crystal  symmetry  theory  mean density of states in a window of roughly ±0.4 eV centred on EF [states/eV per atom]
tetragonal Al5Pd  I4/mcm  revTPSS  0.274